compound; space group; experiment; theory; result
ScSiS3; R-3; -; r²SCAN; "density ρ 2.54 g cm⁻³; E_compound − E_competing phases 46 meV atom⁻¹; cohesive energy 4.91 eV atom⁻¹"
ZrTe; P4/nmm; -; GGA-PBE; "density ρ 7.02 g cm⁻³; cohesive energy 5.18 eV atom⁻¹; density of states at the Fermi level 0.47 per eV per atom"
Li4Sr3AlP2; R3m; -; r²SCAN; "density ρ 2.60 g cm⁻³; cohesive energy 2.85 eV atom⁻¹; density of states at the Fermi level 0.317 per eV per atom"
TbFe2Si2; I4/mmm; -; GGA-PBEsol; "density ρ 7.48 g cm⁻³; density of states at the Fermi level 0.86 per eV per atom"
L21 NdCu2In; -; -; r²SCAN; "density ρ 8.38 g cm⁻³; E_compound − E_competing phases 36 meV atom⁻¹; density of states at the Fermi level 0.32 per eV per atom"
Mo2OsB2; P4/mbm; -; r²SCAN; "density ρ 12.08 g cm⁻³; E_compound − E_competing phases 155 meV atom⁻¹; cohesive energy 6.59 eV atom⁻¹; density of states at the Fermi level 0.46 per eV per atom"
Ga2Ti4N3; R-3m; -; r²SCAN; "density ρ 5.71 g cm⁻³; E_compound − E_competing phases 46 meV atom⁻¹; cohesive energy 5.73 eV atom⁻¹; density of states at the Fermi level 0.32 per eV per atom"
Li2Er4H4S5; R-3m; -; GGA-PBEsol; density ρ 6.67 g cm⁻³
HfZrO2(TeO3)2; P21; -; r2SCAN+D4; density ρ 7.04 g cm⁻³
α-Zr2N2S; -; -; r2SCAN+rVV10; "density ρ 5.56 g cm⁻³; E_compound − E_competing phases 11 meV atom⁻¹; cohesive energy 6.95 eV atom⁻¹"
LiGe2N3; Cmc21; -; r²SCAN; "density ρ 4.88 g cm⁻³; cohesive energy 4.33 eV atom⁻¹"
CsSn2Br5; I4/mcm; -; r2SCAN+rVV10; "density ρ 4.73 g cm⁻³; cohesive energy 3.07 eV atom⁻¹"
HgTeO2F4; P-1; -; r2SCAN+rVV10; "density ρ 6.22 g cm⁻³; E_compound − E_competing phases -12 meV atom⁻¹; cohesive energy 3.20 eV atom⁻¹"
NaLa; P-3m1; -; r²SCAN; "density ρ 3.56 g cm⁻³; cohesive energy 2.47 eV atom⁻¹"
Al2Mo3O12; R-3; -; r²SCAN; "density ρ 3.30 g cm⁻³; E_compound − E_competing phases -27 meV atom⁻¹; cohesive energy 5.88 eV atom⁻¹"
Sr2ThP2; P-3m1; -; r2SCAN+rVV10; "density ρ 4.72 g cm⁻³; E_compound − E_competing phases 42 meV atom⁻¹; cohesive energy 4.77 eV atom⁻¹; density of states at the Fermi level 0.29 per eV per atom"
LaRh3Ge; P4mm; -; r²SCAN; "density ρ 9.41 g cm⁻³; E_compound − E_competing phases 73 meV atom⁻¹; cohesive energy 5.52 eV atom⁻¹; density of states at the Fermi level 0.81 per eV per atom"
LaMgSb2; P4/nmm; -; r2SCAN+rVV10; "density ρ 6.06 g cm⁻³; E_compound − E_competing phases 62 meV atom⁻¹; cohesive energy 3.82 eV atom⁻¹; density of states at the Fermi level 0.38 per eV per atom"
NpOBr; P4/nmm; -; r²SCAN; "density ρ 8.68 g cm⁻³; E_compound − E_competing phases -123 meV atom⁻¹; cohesive energy 5.75 eV atom⁻¹"
Th2SbN2; I4/mmm; density = 9.17 g/cm³ (U2N2Sb type, X-ray density); r²SCAN; "density ρ 8.94 g cm⁻³; E_compound − E_competing phases -28 meV atom⁻¹; cohesive energy 6.55 eV atom⁻¹; density of states at the Fermi level 0.18 per eV per atom"
CrB-type YbSi; Cmcm; density = 8.169 g/cm³ (X-ray); r2SCAN+rVV10; "density ρ 7.77 g cm⁻³; E_compound − E_competing phases -41 meV atom⁻¹; cohesive energy 4.29 eV atom⁻¹; density of states at the Fermi level 1.03 per eV per atom"
KPrO2; R-3m; -; r²SCAN; "density ρ 4.86 g cm⁻³; E_compound − E_competing phases -118 meV atom⁻¹"
Na2CaP4O12; P4/nbm; -; r²SCAN; "density ρ 2.90 g cm⁻³; E_compound − E_competing phases -5 meV atom⁻¹; cohesive energy 5.30 eV atom⁻¹"
Ir2GeTe; P3m1; -; r²SCAN; "density ρ 11.41 g cm⁻³; E_compound − E_competing phases 535 meV atom⁻¹; cohesive energy 4.90 eV atom⁻¹; density of states at the Fermi level 0.57 per eV per atom"
La3Ir2In2Si2; P-4m2; -; GGA-PBEsol; "density ρ 8.76 g cm⁻³; density of states at the Fermi level 0.63 per eV per atom"
Zr3RhIr2Sn3; P-6; -; r²SCAN; "density ρ 10.70 g cm⁻³; E_compound − E_competing phases 20 meV atom⁻¹; cohesive energy 5.96 eV atom⁻¹; density of states at the Fermi level 0.16 per eV per atom"
MoH2; P63mc; -; r2SCAN+rVV10; "density ρ 7.89 g cm⁻³; E_compound − E_competing phases 48 meV atom⁻¹; cohesive energy 3.51 eV atom⁻¹; density of states at the Fermi level 0.27 per eV per atom"
SrAl2Si2; P-3m1; -; r²SCAN; "density ρ 2.90 g cm⁻³; E_compound − E_competing phases -63 meV atom⁻¹; cohesive energy 4.02 eV atom⁻¹; density of states at the Fermi level 0.08 per eV per atom"
Pt3B; C2/m; -; r²SCAN; "density ρ 17.91 g cm⁻³; E_compound − E_competing phases 40 meV atom⁻¹; cohesive energy 6.01 eV atom⁻¹; density of states at the Fermi level 0.35 per eV per atom"
CsBaAu4; P6/mmm; -; r²SCAN; "density ρ 9.46 g cm⁻³; E_compound − E_competing phases 1 meV atom⁻¹; cohesive energy 3.30 eV atom⁻¹; density of states at the Fermi level 0.25 per eV per atom"
RbSiHS; P21/m; -; r2SCAN+rVV10; "density ρ 2.66 g cm⁻³; E_compound − E_competing phases 29 meV atom⁻¹; cohesive energy 3.52 eV atom⁻¹"
CsRu2Se2; I4/mmm; -; GGA-PBE; "density ρ 6.72 g cm⁻³; cohesive energy 4.34 eV atom⁻¹; density of states at the Fermi level 0.34 per eV per atom"